zinc-blende GaAs (F-43m), B on Ga's site next to Se on As's site
functional: DFT-HSE06
remark: at or just beyond a band edge in HSE06
(0/+) thermodynamic transition level above the valence band edge: 1.40 eV
donor ionization energy (0/+): -0.05 eV

Ba₄LaO₅ (I4), (130) slab, terminated by O over Ba₄LaO₃
functional: DFT-r2SCAN
surface formation energy: 0.41 J/m2

scandium tantalate (Pnc2), antisite Sc on the Ta sublattice
functional: r2SCAN with HSE06 band edges
ZPL position for electron capture by a center of charge -1: 3.88 eV
Franck–Condon shift for electron capture at charge -1: 1.14 eV
mean phonon energy of the q → q − 1 electron-capture transition with q = -1: 59 meV
lower limit on the Huang–Rhys factor for electron capture by a center of charge -1: 19.3
classical electron capture barrier for charge state -1: 1.66 eV
peak emission energy E_em for electron capture at charge -1 (if radiative): 2.75 eV

sulvanite-type copper vanadium selenide, Cu self-interstitial
functional: r2SCAN with HSE06 band edges
N_unpaired (q = +1): 0.00
N_unpaired (q = 0): 1
N_unpaired (q = -1): 2